Simulation summary

Within MACE-MPA-0+D3(BJ) (machine-learned potential), CdZnMgO3 (P1) is found to have a ΔEf of -1.84 eV per atom. Within HSE, SnNi (P2_1/m) (on the lattice of CuSn) is found to have a calculated band gap Eg of 0.00 eV. Within LDA, sudovikovite (PtSe2) (+1.5% uniaxial strain along [11-20], other dimensions held) (remark: doubtful: it relaxed to a cell whose proportions differ from the given one's by over 8%) is found to have a DOS within ~0.2 eV of EF of 0.280 states/eV per atom, a ⟨vF⟩ of 4.674 10⁵ m/s, an energy relative to the unstrained structure of 2.709 meV/atom and an applied uniaxial stress (σ > 0 for tension) of 3.023 GPa. Within GGA-PBEsol, PtPdCr6N2 (Fm-3m) (+4.5% shear strain between [001] and [110]) (remark: doubtful: two programs disagree under PBEsol) is found to have a DOS within ~0.2 eV of EF of 1.039 states/eV per atom, a largest local magnetic moment (spin contribution) of 1.274 μ_B and an energy relative to the unstrained structure of -8.639 meV/atom. Within r²SCAN, Ga2In3As4Sb (R3m) (at 4.5 GPa) is found to have a length of lattice vector a of 4.160 Å, a c of 51.41 Å, a density ρ of 5.854 g/cc, a ⟨dNN⟩ of 2.504 Å, a shortest center-to-vertex distance in the In coordination polyhedron of 2.566 Å and a maximum first-shell bond length around indium of 2.755 Å. In2ZnTe2Se2 (C2) was studied in PBEsol+U, where its calculated band gap Eg equals 0.67 eV. Within GGA-PBEsol, HfO2 (P4_2/nmc) (-1% uniaxial strain along [110]) is found to have an energy relative to the unstrained structure of 1.540 meV/atom and an applied uniaxial stress (σ > 0 for tension) of -4.504 GPa. RuZr2Ta2 (I4/mmm) (on the lattice of Ta2Nb2Ru) was studied in GGA-PBEsol, where its ρ(300 K) equals 24.9 micro-ohm cm. Within r²SCAN, Sc2O (P6_3mc) (remark: doubtful) is found to have a ρ(300 K) of 127.7 micro-ohm cm. Within r²SCAN, NiPd4 (Immm) (on the lattice of Rh4Ni) (remark: without LO-TO splitting) is found to have a top zone-centre optical mode of 252 cm⁻¹. Within BLYP, Rh2PtIr (P2/m) is found to have a DOS within ~0.4 eV of EF of 1.411 states/eV per atom. CdK2O2 (I4/mmm) was studied in HSE, where its calculated band gap Eg equals 2.98 eV. Ru4NiCo3 (Im-3m) was studied in r²SCAN (remark: without LO-TO splitting), where its top zone-centre optical mode equals 278 cm⁻¹. Within HSE, RaLi2SiSe4 (I-42m) is found to have a CBM effective mass of 0.40 m_0. Experimentally, unstrained CdGeP2 (chalcopyrite, I-42d) has a band gap of 1.72 eV. Within HSE, chalcopyrite CdGeP2 (I-42d) (-3% biaxial strain in the (110) plane) is found to have a calculated direct band gap of 1.623 eV, an energy relative to the unstrained structure of 18.79 meV/atom and an average of the two in-plane principal stresses (tension taken as positive) of -4.510 GPa. Within HSE, BiBa2Na2Sb (P-4m2) is found to have a density ρ of 4.272 g/cc, a ⟨dNN⟩ of 3.446 Å, a length of lattice vector a of 5.636 Å, a c of 15.94 Å and a ⟨dNN⟩ (Na site, 4-fold coordination) of 3.451 Å.